Simulation summary

trigonal Co2TeO6 (P312, no. 149), double counting: fixed, kelvin: 600 / PBEsol+DMFT at 600 K with no U on the anions and a fixed double counting, paramagnetic / paramagnetic DMFT band gap: 0.0 eV / max. long-lived local moment m_z (DMFT, PM phase): 2.5 Bohr magnetons / maximum DMFT instantaneous local moment √⟨m_z²⟩: 2.64 Bohr magnetons
orthorhombic PdFeP (Pnma, no. 62), j: 0.41, double counting: fixed, kelvin: 600 / PBEsol+DMFT at 600 K with J = 0.41 eV and a fixed double counting, paramagnetic / paramagnetic DMFT band gap: 0.0 eV / correlation-induced mass enhancement calculated with DMFT: 1.5 / linear specific-heat coefficient γ (DMFT, per f.u.): 15.3 mJ/(mol K²) / max. long-lived local moment m_z (DMFT, PM phase): 0.4 Bohr magnetons / maximum DMFT instantaneous local moment √⟨m_z²⟩: 1.62 Bohr magnetons
orthorhombic MnCl2 (Pnnm, no. 58), double counting: following, kelvin: 600 / PBEsol+DMFT at 600 K, paramagnetic / paramagnetic DMFT band gap: 5.0 eV / max. long-lived local moment m_z (DMFT, PM phase): 4.9 Bohr magnetons / maximum DMFT instantaneous local moment √⟨m_z²⟩: 4.87 Bohr magnetons
tetragonal MnNa2P (P4/nmm, no. 129), double counting: fixed, kelvin: 600 / PBEsol+DMFT at 600 K with a fixed double counting, paramagnetic / paramagnetic DMFT band gap: 0.0 eV / max. long-lived local moment m_z (DMFT, PM phase): 3.4 Bohr magnetons / maximum DMFT instantaneous local moment √⟨m_z²⟩: 3.62 Bohr magnetons
orthorhombic NiFe2B (Pnma, no. 62) / PBEsol+DMFT at 600 K with a fixed double counting, paramagnetic / paramagnetic DMFT band gap: 0.0 eV / correlation-induced mass enhancement calculated with DMFT: 2.6 / linear specific-heat coefficient γ (DMFT, per f.u.): 48.8 mJ/(mol K²) / maximum DMFT instantaneous local moment √⟨m_z²⟩: 2.11 Bohr magnetons / max. long-lived local moment m_z (DMFT, PM phase): 1.2 Bohr magnetons
orthorhombic CoCs4S2I2 (Immm, no. 71), double counting: following, kelvin: 600 / PBEsol+DMFT at 600 K, paramagnetic / paramagnetic DMFT band gap: 1.8 eV / max. long-lived local moment m_z (DMFT, PM phase): 2.8 Bohr magnetons / maximum DMFT instantaneous local moment √⟨m_z²⟩: 2.84 Bohr magnetons
SrCoGe2O6 (R3), u: 8.0, double counting: following, kelvin: 600 / PBEsol+DMFT at 600 K with U = 8 eV, paramagnetic / paramagnetic DMFT band gap: 3.8 eV / max. long-lived local moment m_z (DMFT, PM phase): 2.9 Bohr magnetons / maximum DMFT instantaneous local moment √⟨m_z²⟩: 2.89 Bohr magnetons
orthorhombic RuCoP (Pnma, no. 62), double counting: fixed, kelvin: 600 / PBEsol+DMFT at 600 K with a fixed double counting, paramagnetic / paramagnetic DMFT band gap: 0.0 eV / correlation-induced mass enhancement calculated with DMFT: 1.4 / linear specific-heat coefficient γ (DMFT, per f.u.): 13.7 mJ/(mol K²) / max. long-lived local moment m_z (DMFT, PM phase): 0.3 Bohr magnetons / maximum DMFT instantaneous local moment √⟨m_z²⟩: 1.50 Bohr magnetons
rhombohedral Ni5Co12Y2 (R3m, no. 160), double counting: fixed, kelvin: 600 / PBEsol+DMFT at 600 K with a fixed double counting, paramagnetic / paramagnetic DMFT band gap: 0.0 eV / correlation-induced mass enhancement calculated with DMFT: 2.0 / linear specific-heat coefficient γ (DMFT, per f.u.): 206.0 mJ/(mol K²) / max. long-lived local moment m_z (DMFT, PM phase): 0.7 Bohr magnetons / maximum DMFT instantaneous local moment √⟨m_z²⟩: 1.57 Bohr magnetons
tetragonal TiZrAs (I4/mmm, no. 139) / PBEsol+DMFT at 600 K with a fixed double counting, paramagnetic / paramagnetic DMFT band gap: 0.0 eV / correlation-induced mass enhancement calculated with DMFT: 1.2 / linear specific-heat coefficient γ (DMFT, per f.u.): 4.4 mJ/(mol K²) / maximum DMFT instantaneous local moment √⟨m_z²⟩: 1.65 Bohr magnetons / max. long-lived local moment m_z (DMFT, PM phase): 0.2 Bohr magnetons
tetragonal Mn3BaO4 (I-42m, no. 121), double counting: following, kelvin: 600 / PBEsol+DMFT at 600 K, paramagnetic / paramagnetic DMFT band gap: 2.5 eV / max. long-lived local moment m_z (DMFT, PM phase): 4.8 Bohr magnetons / maximum DMFT instantaneous local moment √⟨m_z²⟩: 4.82 Bohr magnetons
orthorhombic FeBaO4 (Pnma, no. 62), double counting: following, kelvin: 600 / PBEsol+DMFT at 600 K, paramagnetic / paramagnetic DMFT band gap: 0.7 eV / max. long-lived local moment m_z (DMFT, PM phase): 1.6 Bohr magnetons / maximum DMFT instantaneous local moment √⟨m_z²⟩: 2.21 Bohr magnetons
monoclinic TiOF (C2/m, no. 12), double counting: following, kelvin: 600 / PBEsol+DMFT at 600 K, paramagnetic / paramagnetic DMFT band gap: 0.0 eV / correlation-induced mass enhancement calculated with DMFT: 1.5 / linear specific-heat coefficient γ (DMFT, per f.u.): 4.1 mJ/(mol K²) / max. long-lived local moment m_z (DMFT, PM phase): 0.3 Bohr magnetons / maximum DMFT instantaneous local moment √⟨m_z²⟩: 1.35 Bohr magnetons
tetragonal In5CoLa (P4/mmm, no. 123) / PBEsol+DMFT at 600 K with a fixed double counting, paramagnetic / paramagnetic DMFT band gap: 0.0 eV / correlation-induced mass enhancement calculated with DMFT: 1.2 / linear specific-heat coefficient γ (DMFT, per f.u.): 7.7 mJ/(mol K²) / maximum DMFT instantaneous local moment √⟨m_z²⟩: 1.42 Bohr magnetons / max. long-lived local moment m_z (DMFT, PM phase): 0.2 Bohr magnetons
hexagonal Cr2TiHfGe2 (P-62m, no. 189), double counting: fixed, kelvin: 600 / PBEsol+DMFT at 600 K with a fixed double counting, paramagnetic / paramagnetic DMFT band gap: 0.0 eV / correlation-induced mass enhancement calculated with DMFT: 3.1 / linear specific-heat coefficient γ (DMFT, per f.u.): 92.2 mJ/(mol K²) / long-time local moment from DMFT: 1.8 Bohr magnetons / DMFT instantaneous local magnetic moment: 2.69 Bohr magnetons
trigonal MnCa2O3 (P-3m1, no. 164), u: 6.5, double counting: following, kelvin: 600 / PBEsol+DMFT at 600 K with U = 6.5 eV, paramagnetic / paramagnetic DMFT band gap: 4.7 eV / max. long-lived local moment m_z (DMFT, PM phase): 4.9 Bohr magnetons / maximum DMFT instantaneous local moment √⟨m_z²⟩: 4.88 Bohr magnetons
CsNaMn2As2 (P4mm), double counting: following, kelvin: 600 / PBEsol+DMFT at 600 K, paramagnetic / paramagnetic DMFT band gap: 0.0 eV / max. long-lived local moment m_z (DMFT, PM phase): 4.58 Bohr magnetons / maximum DMFT instantaneous local moment √⟨m_z²⟩: 4.63 Bohr magnetons
orthorhombic ZnNiCo2 (Pmma, no. 51), double counting: fixed, kelvin: 600 / PBEsol+DMFT at 600 K with a fixed double counting, paramagnetic / paramagnetic DMFT band gap: 0.0 eV / correlation-induced mass enhancement calculated with DMFT: 2.2 / linear specific-heat coefficient γ (DMFT, per f.u.): 47.4 mJ/(mol K²) / max. long-lived local moment m_z (DMFT, PM phase): 0.8 Bohr magnetons / maximum DMFT instantaneous local moment √⟨m_z²⟩: 1.61 Bohr magnetons
tetragonal PtCo2S3 (P4_2/mmc, no. 131), double counting: following, kelvin: 600 / PBEsol+DMFT at 600 K, paramagnetic / paramagnetic DMFT band gap: 0.9 eV / max. long-lived local moment m_z (DMFT, PM phase): 2.6 Bohr magnetons / maximum DMFT instantaneous local moment √⟨m_z²⟩: 2.72 Bohr magnetons
monoclinic NiFeO5As (C2/c, no. 15), double counting: following, kelvin: 600 / PBEsol+DMFT at 600 K, paramagnetic / paramagnetic DMFT band gap: 3.3 eV / max. long-lived local moment m_z (DMFT, PM phase): 4.7 Bohr magnetons / maximum DMFT instantaneous local moment √⟨m_z²⟩: 4.75 Bohr magnetons
orthorhombic Fe3B (Pnma, no. 62), double counting: fixed, kelvin: 600 / PBEsol+DMFT at 600 K with a fixed double counting, paramagnetic / paramagnetic DMFT band gap: 0.0 eV / correlation-induced mass enhancement calculated with DMFT: 2.9 / linear specific-heat coefficient γ (DMFT, per f.u.): 65.3 mJ/(mol K²) / max. long-lived local moment m_z (DMFT, PM phase): 1.6 Bohr magnetons / maximum DMFT instantaneous local moment √⟨m_z²⟩: 2.26 Bohr magnetons
monoclinic VTe2 (C2/m, no. 12), double counting: fixed, kelvin: 600 / PBEsol+DMFT at 600 K with a fixed double counting, paramagnetic / paramagnetic DMFT band gap: 0.0 eV / correlation-induced mass enhancement calculated with DMFT: 2.2 / linear specific-heat coefficient γ (DMFT, per f.u.): 18.8 mJ/(mol K²) / max. long-lived local moment m_z (DMFT, PM phase): 1.1 Bohr magnetons / maximum DMFT instantaneous local moment √⟨m_z²⟩: 2.18 Bohr magnetons
tetragonal CoSe (P4/nmm, no. 129), double counting: fixed, kelvin: 600 / PBEsol+DMFT at 600 K with a fixed double counting, paramagnetic / paramagnetic DMFT band gap: 0.0 eV / correlation-induced mass enhancement calculated with DMFT: 1.6 / linear specific-heat coefficient γ (DMFT, per f.u.): 13.2 mJ/(mol K²) / max. long-lived local moment m_z (DMFT, PM phase): 0.5 Bohr magnetons / maximum DMFT instantaneous local moment √⟨m_z²⟩: 1.59 Bohr magnetons
orthorhombic MnLiO2 (Pmmn, no. 59), u: 9.0, double counting: following, kelvin: 600 / PBEsol+DMFT at 600 K with U = 9 eV, paramagnetic / paramagnetic DMFT band gap: 2.4 eV / max. long-lived local moment m_z (DMFT, PM phase): 3.9 Bohr magnetons / maximum DMFT instantaneous local moment √⟨m_z²⟩: 3.98 Bohr magnetons